Calculated properties

Within HSE, HfCuSi2 [#129] is found to have a shear modulus (Hill average) of 90.00 GPa, a Young's modulus (Hill average) of 222.6 GPa, an elastic constant C11 of 235.4 GPa, an elastic constant C12 of 113.2 GPa, an elastic constant C13 of 97.69 GPa and an elastic constant C33 of 191.5 GPa.

Within r²SCAN, In4GaP4Sb [#44] is found to have a shear modulus (Hill average) of 33.19 GPa, a Young's modulus (Hill average) of 85.12 GPa, a Poisson's ratio (Hill average) of 0.282, a Vickers hardness (empirical estimate) of 5.012 GPa and a longitudinal speed of sound in a polycrystal of 4.718 km/s.

Within SevenNet-l3i5 (machine-learned potential), Mn2Zr2CGe2 [#139] is found to have a shear modulus (Hill average) of 44.72 GPa, a Young's modulus (Hill average) of 117.5 GPa, an elastic constant C11 of 152.2 GPa, an elastic constant C12 of 57.79 GPa, an elastic constant C13 of 85.42 GPa and an elastic constant C33 of 211.4 GPa.

Within GGA-PBEsol, Ga4As3Sb [P-43m] is found to have a shear modulus (Hill average) of 37.70 GPa, a Young's modulus (Hill average) of 94.33 GPa, an elastic constant C11 of 99.28 GPa, an elastic constant C12 of 45.14 GPa, an elastic constant C44 of 47.06 GPa and a Poisson's ratio (Hill average) of 0.251.

ScSb [P63/mmc] (started as wurtzite) was studied in SevenNet-0 (machine-learned potential), where its shear modulus (Hill average) equals 8.82 GPa, its Young's modulus (Hill average) equals 25.08 GPa, its energy relative to the rocksalt structure equals 188.0 meV/atom and its Poisson's ratio (Hill average) equals 0.421.

MgAgCd2Te4 [#40] (on the lattice of MgAgZn2Te4) was studied in PET-MAD-S 1.6 (machine-learned potential), where its shear modulus (Hill average) equals 5.39 GPa, its Young's modulus (Hill average) equals 15.70 GPa, its Poisson's ratio (Hill average) equals 0.457, its longitudinal speed of sound in a polycrystal equals 3.382 km/s, its transverse speed of sound in a polycrystal equals 0.953 km/s and its elastic Debye temperature equals 103.7 K.

Within MACE-MPA-0 (machine-learned potential), Ti5Mo4Ni [#123] is found to have a shear modulus (Hill average) of 18.55 GPa, a Young's modulus (Hill average) of 53.14 GPa, an elastic constant C11 of 188.2 GPa, an elastic constant C12 of 106.1 GPa, an elastic constant C13 of 98.19 GPa and an elastic constant C33 of 189.2 GPa.

rubidium hexafluororuthenate(V) [#166] was studied in PET-OMat-S (machine-learned potential), where its shear modulus (Hill average) equals 4.83 GPa, its Young's modulus (Hill average) equals 13.03 GPa, its elastic constant C11 equals 24.86 GPa, its elastic constant C12 equals 13.22 GPa, its elastic constant C13 equals 6.65 GPa and its elastic constant C33 equals 26.57 GPa.